Simulation summary

compound; system; theory; remark; passivation reaction energy (negative if exothermic) exchanging atoms with α-rhombohedral B and Ge (Fermi level at mid-gap of Ge) [eV]
B atom on the Ge dangling-bond site, back-bonded to two Ge and one O, near the HfO₂/Ge(001) interface; 0.3 Å deep in Ge, interface 2, bottom Ge(001)/HfO₂ interface; HISS; "one site in one model; not checked against measurements"; 0.06